Computed values

compound	case	theory	μ$_⊥$(TS) − μ$_⊥$(initial surface) per cell, positive toward the vacuum [e Å]	Hirshfeld charge of the reacting F in the TS [e]	Hirshfeld charge of the reacting H in the TS [e]	Δμ$_z$ per cell (surface with adsorbed products − initial surface, z pointing out of the surface) [e Å]
H-terminated Si(111) (one H per surface Si atom)	etch step (*Si)3Si(OH) + HF(g) → (*Si)2SiF(OH) + *SiH (HF breaking the Si-Si back bond), in-plane cell area of 1.15 nm²	r2SCAN+rVV10	-0.12	-0.21	0.00	0.02